1. CuCo2Sn2 [Pmma]: PBEsol computed energy gap 0.00 eV
2. triclinic SeS [#1], at 1.5 GPa: LDA computed energy gap 1.29 eV